Calculated properties

| Compound | Case | Functional | Remark | Result |
|---|---|---|---|---|
| a-In–Ga–Zn–O with cation ratio In:Ga:Zn = 4:1:1 | O atom (bonded to 4 In and 1 Zn at 2.08 to 2.53 Å), defect-free, melt-quenched sample 5 | HSE06 on r2SCAN geometries | such values missed their lab check; a learned potential made the glass | quadrupole coupling C_Q of ¹⁷O -0.96 MHz |
| amorphous In-Zn-O with In:Zn = 5:1 | O atom (bonded to 4 In; 3.45 Å from the defect) at an O vacancy holding one H (charge +1; as H on metal; the missing O was bonded to 3 In; nearest metals In at 1.9 Å, In at 2.0 Å, In at 2.1 Å, Zn at 3.5 Å and In at 3.5 Å) | HSE06 on r2SCAN geometries | such values missed their lab check; a learned potential made the glass | quadrupole coupling C_Q of ¹⁷O 3.37 MHz |
| a-In–Ga–Zn–O with cation ratio In:Ga:Zn = 1:3:6 | O atom (neighbours Ga at 1.86 Å (which has 4 O), Ga at 1.88 Å (4 O), Zn at 2.02 Å (4 O), Zn at 2.18 Å (4 O); H at 2.25 Å; 2.25 Å from the defect) at interstitial H (charge -1; as H on metal; nearest metals Zn at 1.7 Å, Ga at 1.9 Å, Zn at 2.1 Å, Ga at 2.4 Å and Zn at 2.9 Å) | HSE06 on r2SCAN geometries | such values missed their lab check; a learned potential made the glass; usually not the lowest form at this charge | quadrupole coupling C_Q of ¹⁷O 3.37 MHz; field-gradient asymmetry η 0.38 |
| amorphous In-Ga-Zn oxide (In:Ga:Zn = 10:1:1) | O atom (bonded to 4 In; to 3 In without the defect; 3.73 Å from the defect) at two interstitial H from a split H2 (charge 0; as one H on metal and a hydroxyl; the metals nearest to either H are In at 1.9 Å, In at 2.0 Å, In at 2.5 Å, In at 2.6 Å and In at 2.7 Å) | HSE06 on r2SCAN geometries | such values missed their lab check; a learned potential made the glass | quadrupole coupling C_Q of ¹⁷O 3.51 MHz |
| amorphous In-Zn oxide (In:Zn = 2:1) | O atom (bonded to 3 In and 1 Zn; 3.92 Å from the defect) at interstitial H (charge +1; as a hydroxyl; nearest metals Zn at 2.4 Å, In at 2.6 Å, In at 2.7 Å, In at 2.7 Å and Zn at 3.0 Å) | r²SCAN | such values missed their lab check; a learned potential made the glass; includes a lasting rearrangement of the glass | quadrupole coupling C_Q of ¹⁷O 2.17 MHz; field-gradient asymmetry η 0.49 |
| amorphous In-Zn-O with In:Zn = 1:5 | O atom (bonded to 1 In and 3 Zn; 3.81 Å from the defect) at an O vacancy holding two H (charge 0; as two H on metals; the missing O was bonded to 2 In and 2 Zn; nearest metals Zn at 2.1 Å, Zn at 2.1 Å, In at 2.2 Å, In at 2.8 Å and Zn at 3.2 Å) | HSE06 on r2SCAN geometries | such values missed their lab check; a learned potential made the glass | quadrupole coupling C_Q of ¹⁷O 2.04 MHz |
| a-In–Ga–Zn–O with cation ratio In:Ga:Zn = 2:3:1 | O atom (bonded to 1 In and 2 Ga; 3.10 Å from the defect) at an O vacancy holding two H (charge +2; as one H on metal and a hydroxyl; the missing O was bonded to 1 In, 2 Ga and 1 Zn; nearest metals Ga at 1.8 Å, Ga at 2.3 Å, In at 2.4 Å, Zn at 2.8 Å and Ga at 3.4 Å) | HSE06 on r2SCAN geometries | such values missed their lab check; a learned potential made the glass | quadrupole coupling C_Q of ¹⁷O 5.31 MHz |
| amorphous In-Ga-Zn oxide (In:Ga:Zn = 1:1:2) | O atom (bonded to 1 In and 3 Zn; 3.91 Å from the defect) at interstitial H (charge -1; as a hydroxyl; nearest metals Zn at 2.4 Å, Zn at 2.5 Å, Zn at 2.6 Å, Zn at 2.7 Å and In at 2.8 Å) | r²SCAN | such values missed their lab check; a learned potential made the glass; it may ionize in a larger cell; metals trap two of the electrons, and in HSE06 such forms are almost never as stable as charge +1 | quadrupole coupling C_Q of ¹⁷O 4.13 MHz; field-gradient asymmetry η 0.17 |
| amorphous Ga-Zn oxide (Ga:Zn = 5:1) | O atom (bonded to 2 Ga and 1 Zn; to 3 Ga and 1 Zn without the defect; 3.68 Å from the defect) at interstitial H (charge -1; as a hydroxyl; nearest metals Ga at 2.3 Å, Ga at 2.6 Å, Ga at 2.7 Å, Zn at 3.0 Å and Ga at 3.2 Å) | LAK on r2SCAN geometries | such values missed their lab check; a learned potential made the glass; metals trap two of the electrons; includes a lasting rearrangement of the glass | quadrupole coupling C_Q of ¹⁷O 4.89 MHz |
| amorphous In-Zn-O with In:Zn = 1:2 | O atom (bonded to 4 Zn; 3.60 Å from the defect) at interstitial H (charge -1; as a hydroxyl; nearest metals In at 2.4 Å, Zn at 2.5 Å, Zn at 2.5 Å, In at 2.6 Å and Zn at 3.4 Å) | LAK on r2SCAN geometries | such values missed their lab check; a learned potential made the glass; it may ionize in a larger cell; metals trap two of the electrons, and in HSE06 such forms are almost never as stable as charge +1 | quadrupole coupling C_Q of ¹⁷O 2.49 MHz |
| a-In–Ga–Zn–O with cation ratio In:Ga:Zn = 3:2:1 | O atom (bonded to 2 In and 1 Ga; 3.86 Å from the defect) at an O vacancy (charge +2; the missing O was bonded to 4 In; nearest metals In at 2.2 Å, In at 2.4 Å, In at 2.5 Å, In at 2.5 Å and In at 3.0 Å) | r²SCAN | such values missed their lab check; a learned potential made the glass | quadrupole coupling C_Q of ¹⁷O 4.86 MHz; field-gradient asymmetry η 0.17 |
| amorphous In-Ga-O with In:Ga = 1:2 | O atom (bonded to 1 In and 2 Ga; 3.85 Å from the defect) at an O vacancy (charge +2; the missing O was bonded to 1 In and 2 Ga; nearest metals Ga at 1.7 Å, Ga at 2.0 Å, In at 2.5 Å, Ga at 3.0 Å and Ga at 3.0 Å) | r²SCAN | such values missed their lab check; a learned potential made the glass | quadrupole coupling C_Q of ¹⁷O 5.42 MHz; field-gradient asymmetry η 0.74 |
| amorphous Ga-Zn oxide (Ga:Zn = 1:1) | O atom (bonded to 2 Ga and 1 Zn; to 2 Ga and 2 Zn without the defect; 2.19 Å from the defect) at an O vacancy (charge +2; the missing O was bonded to 2 Ga and 2 Zn; nearest metals Ga at 2.2 Å, Zn at 2.4 Å, Zn at 2.5 Å, Ga at 2.6 Å and Ga at 3.2 Å) | LAK on r2SCAN geometries | such values missed their lab check; a learned potential made the glass | quadrupole coupling C_Q of ¹⁷O 5.13 MHz |
| a-In–Ga–Zn–O with cation ratio In:Ga:Zn = 2:1:3 | O atom (bonded to 1 In and 3 Zn; 2.57 Å from the defect) at interstitial H (charge -1; as H on metal; nearest metals Zn at 1.7 Å, Ga at 1.8 Å, In at 2.6 Å, Ga at 3.0 Å and Zn at 3.0 Å) | LAK on r2SCAN geometries | such values missed their lab check; a learned potential made the glass; usually not the lowest form at this charge | quadrupole coupling C_Q of ¹⁷O 3.02 MHz |
| a-InGaZnO4 | O atom (bonded to 1 In and 2 Ga; 3.57 Å from the defect) at an O vacancy holding one H (charge -1; as H on metal; the missing O was bonded to 2 In and 2 Zn; nearest metals Zn at 1.8 Å, Zn at 2.0 Å, In at 2.1 Å, In at 2.6 Å and Zn at 3.8 Å) | HSE06 on r2SCAN geometries | such values missed their lab check; a learned potential made the glass; it may ionize in a larger cell; metals trap two of the electrons, and in HSE06 such forms are almost never as stable as charge +1 | quadrupole coupling C_Q of ¹⁷O 5.14 MHz |
| amorphous In-Ga-Zn oxide (In:Ga:Zn = 2:1:2) | O atom (bonded to 2 In and 2 Zn; 3.19 Å from the defect) at interstitial H (charge -1; as H on metal; nearest metals Zn at 1.6 Å, In at 1.9 Å, Ga at 3.4 Å, Zn at 3.5 Å and Zn at 3.5 Å) | r²SCAN | such values missed their lab check; a learned potential made the glass; usually not the lowest form at this charge | quadrupole coupling C_Q of ¹⁷O 0.98 MHz; field-gradient asymmetry η 0.55 |